Calculated properties

AgAl7 (P4/mmm), neutral Al self-interstitial, 32-atom cell, Al-rich; DFT-PBEsol (remark: doubtful); defect formation energy: 2.16 eV
GaAlBAs3 (Imm2), neutral Al on the Ga site, 54-atom cell, from the pure elements; DFT-PBEsol; defect formation energy: -0.19 eV
CaVB4 (P6/mmm), neutral B vacancy defect, 24-atom cell, from the pure elements; hybrid DFT (HSE06) (remark: doubtful: it includes the strain energy of another functional's geometry); defect formation energy: 2.86 eV
InGa3P3As (R3m), neutral P on the Ga site (site 2 of 3), 32-atom cell, from the pure elements; DFT (LDA) (remark: doubtful: it includes the strain energy of another functional's geometry); defect formation energy: 2.22 eV